[HSE06] Co-Ni-Cu compound CoNiCu2 (P-6m2), (11-20) slab, 7.4 Å thick layer (remark: doubtful: the cells may be in different spin or electronic states, so their differences needn't come from the stated change): net moment = 0.72 μB per atom